{"formula": "O vacancy near the interface of a-HfO2 on ML MoS2", "case": "4.2 Å from interface 1 in a-HfO2, coordinated by 3 Hf", "xc": "HSE06+D3(BJ)", "remark": "one site in one model; shallow levels aren't counted; a lower structure may be missing", "thermodynamically stable charge state over the entire 1L-MoS2 band gap [e]": 2}